DFT results

formula, symmetry, system, functional, remark, ionization energy [eV]
monoclinic HfIn2Cl2Br4(001) surface, C2/m, 6.0 Å film, vdW-DF-cx, -, 6.59
InAl4P5, I-4, "(100) surface, 17.5 Å film", rMS-RPBEl, -, 5.09
tetragonal cesium magnesium chloride Cs2MgCl4(001) surface, I4/mmm, 8.4 Å film, DFT-LDA, -, 5.76
tetragonal Al2InP2As(100) surface, I-4m2, 6.0 Å film, GGA-PBEsol, -, 5.36
Ge3N4, -, "slab cut parallel to the (0001) plane, about 8 Å thick", DFT-LDA, -, 6.28
orthorhombic barium silver hafnium selenide BaAg2HfSe4(001) surface, I222, 4.2 Å film, optB88-vdW, -, 5.75
BeGeN2, Pna21, "(100) surface, 12.9 Å film", r²SCAN, doubtful: the cell isn't fully relaxed, 5.67
ordered MoS0.5Te1.5, -, "substitutional selenium impurity at the tellurium site (site 2 of 3) in a sheet, 1 in 18", SOGGA, doubtful, 5.20
monoclinic GeTe2(001) surface, C2/c, 11.5 Å film, GGA-PBEsol, -, 5.12
rhombohedral InZnAsSe(11-20) surface, R3m, 12.5 Å film, HISS, -, 5.91
monoclinic ordered Sn0.5Ge0.5(100) surface, P2_1, "12.6 Å film, hydrogen-capped", GGA-PBEsol, -, 4.77
tetragonal AuAsO4(100) surface, I-4, 15.1 Å film, GGA-PBEsol, -, 7.82
tetragonal Tl2MgSiSe4(100) surface, I-42m, 7.9 Å film, LAK, -, 6.11
monoclinic AlGa5P4As2(010) surface, Cm, 17.5 Å film, HSE, -, 5.69
CaZnOS, P63mc, "(11-20) surface, 3.7 Å film", GGA-PBEsol, -, 5.49
cubic potassium vanadium chloride KVCl6(110) surface, F-43m, 17.0 Å film, SCAN+rVV10, -, 7.56
SnGe2Si2, C2/m, "(001) surface, 11.0 Å film, hydrogen-capped", r²SCAN, -, 4.63
orthorhombic Ba-Sn-Bi compound Ba2SnBi2(100) surface, Cmc2_1, 7.0 Å film, HISS, doubtful, 3.07
SrSn2Se3, Pmc21, "(110) surface, 11.3 Å film", HSE, -, 4.42
orthorhombic ordered Cd0.5Zn0.5O(010) surface, Cmc2_1, 19.0 Å film, r²SCAN, -, 5.52
cubic CdPo(110) surface, F-43m, 11.8 Å film, HSE, -, 5.25
orthorhombic TbSeO3Cl(010) surface, Pnma, 7.0 Å film, GGA-PBEsol, -, 5.25
monoclinic Cd2PbSeTe2(010) surface, Cm, 11.3 Å film, HSE12s, -, 5.32
PtBiS, P213, "(001) surface, 6.3 Å film", DFT-LDA, -, 4.83
cubic AgAt(110) surface, F-43m, 14.1 Å film, r2SCAN+D3(BJ), "doubtful: the cells may differ in a second way, such as a distortion that only some of them made, so their differences needn't come from the stated change", 5.75
monoclinic ZnBa2NAs(010) surface, P2_1/m, 4.1 Å film, HISS, -, 2.68
trigonal Zn5MgSe4Te2(10-10) surface, P31m, 6.2 Å film, r²SCAN, -, 6.18
Bi2O3, Pbcn, "(010) surface, 10.4 Å film", GGA-PBEsol, -, 4.86
monoclinic ordered Mg0.4Cd0.6Te(100) surface, C2, 5.1 Å film, GGA-PBEsol, -, 5.63
CsHSe, -, "slab cut parallel to the (100) plane, about 10 Å thick (on the ordered crystal's own axes), with Na for the outermost Cs", PBEsol+D3(BJ), -, 4.72
Pb2CdSe2Te, P-3m1, "(11-20) surface, 8.6 Å film", r²SCAN, -, 5.12
trigonal scandium silver telluride ScAgTe2(11-20) surface, P-3m1, 10.4 Å film, r²SCAN, -, 5.34